Computed values

Co2Cu5 [R-3m] was studied in DFT (r2SCAN), where its magnetization M equals 0.51 μB per atom.
RuCoNi2 [Imm2] (-1.5% [001] uniaxial strain) was studied in DFT-PBEsol, where its magnetization M equals 0.75 μB per atom.
Within DFT (r2SCAN), GdHgGa [P63/mmc] (+2% [1-100] uniaxial strain) is found to have a magnetization M of 2.51 μB per atom.
Within DFT (r2SCAN), Pt5Ni4Co [P4/mmm] (shear strain of +5.4% between the [110] and [001] directions) is found to have a magnetization M of 0.73 μB per atom.